Simulation summary

Cs2UBr2Cl4 (space group I4/mmm) by r2SCAN+U => μ0M 0.071 T
La2CoIn (space group P4/mmm) by r²SCAN => μ0M 0.093 T, DOS spin polarization at EF -7 %
CrCs₃O₄ (space group C2) by r2SCAN+U => μ0M 0.062 T
AgPu₂Ru (space group P4/mmm) by r²SCAN => μ0M 1.41 T, DOS spin polarization at EF 70 %
Co₂InZn (space group Pmmm) by r²SCAN => μ0M 0.64 T, DOS spin polarization at EF -22 %
Ca₃Ce₂N₆Pu (space group C2/m) by r²SCAN => μ0M 0.25 T
BiMnO₆Rh (space group P4₂nm) by r2SCAN+U => μ0M 0.34 T, DOS spin polarization at EF 100 %
CoF₄Ni (space group Cmmm) by r2SCAN+U => μ0M 0.17 T
As₂Ba₆NSe (space group P2₁/c) by r2SCAN+rVV10 => μ0M 0.032 T, DOS spin polarization at EF 86 %
CrK₂LiSe₄ (space group Fddd) by r2SCAN+rVV10 => μ0M 0.054 T, DOS spin polarization at EF 100 %
Pt2CoGa (space group I4/mmm) by r²SCAN => μ0M 0.46 T, DOS spin polarization at EF -6 %
Mn3O2F6 (space group P-1) by r2SCAN+U => μ0M 1.03 T, DOS spin polarization at EF 100 %
Cl₆KLiRh (space group P312) by r2SCAN+rVV10 => μ0M 0.051 T, DOS spin polarization at EF -100 %
Cs3PaPu2S6 (space group C2/m) by r2SCAN+rVV10 => μ0M 0.39 T, DOS spin polarization at EF 100 %
La2NiAlO6 (space group C2/m) by r2SCAN+U => μ0M 0.10 T
CrGeTe₆ (space group C2/m) by r2SCAN+rVV10 => μ0M 0.13 T, DOS spin polarization at EF 12 %